Cd2Zn2S3Se (R3m), (11-20) face, 8.0 Å thick layer
functional: r2SCAN
surface energy: 0.4 J/m²

RbAgHgTe2 (C2/m), (100) face, 20.6 Å thick layer
functional: HSE06
remark: doubtful: it includes the strain energy of another functional's geometry
surface energy: 0.1 J/m²

Zr3Fe (Cmcm), (100) face, 6.5 Å thick layer
functional: HSEsol
remark: doubtful: it includes the strain energy of another functional's geometry
surface energy: 1.9 J/m²

B19 MoRh (Pmma), (001) surface, 9.6 Å film
functional: PBEsol
surface energy: 2.5 J/m²

Pd2Ni (Immm), (001) face, 12.2 Å thick layer
functional: SOGGA
remark: doubtful: it includes the strain energy of another functional's geometry
surface energy: 2.2 J/m²

RbHg2InTe4 (I222), (010) face, 8.8 Å thick layer
functional: PBEsol
surface energy: 0.1 J/m²

LaRu2GeP (I4mm), (100) surface, 4.1 Å film
functional: PET-OMat-S (machine-learned potential)
surface energy: 1.6 J/m²

CdHg2Te3 (I-4m2), (100) face, 9.2 Å thick layer
functional: Stillinger-Weber (force field)
surface energy: 0.5 J/m²